First-principles data

Within r2SCAN0, orthorhombic Ca₂GeO₄ (space group Cmc2₁) is found to have an ε_s of 45.7. Within DFT-HSE06, monoclinic Al₂Sr₃O₆ (space group C2/c) is found to have an ε_s of 12.5. Within r2SCAN0, SrAl4O7 (space group C2/c) is found to have an ε_s of 6.9. triclinic Zr₃Y₄O₁₂ (space group P1̄) was studied in r2SCAN0, where its ε_s equals 17.1. Within r2SCANh, hexagonal TlCsO₂ (space group P6₃/mmc) is found to have an ε_s of 15.1. monoclinic V₃ZrO₉ (space group C2/c) was studied in r2SCAN+U, with HSE06's ε∞, where its ε_s equals 14.9. R-Nb2O5 (space group C2/m) was studied in r2SCAN0, where its ε_s equals 19.0. When Nb2O5 (amorphous) is measured, the static permittivity is 40. Within r2SCANh, orthorhombic Mg₂GeSiN₄ (space group Pmn2₁) is found to have an ε_s of 8.2. triclinic Nb₃Sc₁₁O₂₄ (space group P1) was studied in DFT-HSE06, where its ε_s equals 29.6. Within DFT-r2SCAN, ferroelectric TaLiO₃ (space group R3c) is found to have an ε_s of 37.4. Experimentally, TaLiO3 (R3c) has a static permittivity of 46 (298 K). Within r2SCANh, Be3N2 (space group P63/mmc) is found to have an ε_s of 17.5. Within r2SCANh, monoclinic Y₂O₄ (space group C2/m) is found to have an ε_s of 11.2. Within DFT-HSE06, Si7C (space group P-43m) is found to have an ε_s of 12.3. tetragonal AgGdTe₂ (space group P4̄2₁m) was studied in r2SCAN, with PBEsol's ε∞, where its ε_s equals 20.7. Within r2SCAN, with PBEsol+U's ε∞, monoclinic SnMnLi₂Se₄ (space group Pc) is found to have an ε_s of 8.2. triclinic VZr₁₁O₂₄ (space group P1) was studied in r2SCAN, with HSE06's ε∞, where its ε_s equals 19.7. CaCuGe2O6 (space group C2/c) was studied in r2SCAN+U, with HSE06's ε∞, where its ε_s equals 10.0. Within DFT-r2SCAN, AgAl3As2Te2 (space group P-4m2) is found to have an ε_s of 9.9. calcite-type InBO₃ was studied in r2SCANh, where its ε_s equals 9.2. MgMnTe2 (space group I-42d) was studied in r2SCAN, with PBEsol+U's ε∞, where its ε_s equals 8.4. Within DFT-r2SCAN, monoclinic Zn₃Rb₂O₄ (space group C2/c) is found to have an ε_s of 9.5. Within r2SCANh, orthorhombic SnZrO₄ (space group Cmmm) is found to have an ε_s of 17.5. Within HSEsol, chalcopyrite GaAgS₂ is found to have an ε_s of 8.4. Experimentally, it has a static permittivity of 8.37 (chalcopyrite). Within r2SCANh, orthorhombic LiZnAsO₄·H₂O (space group Pna2₁) is found to have an ε_s of 6.7.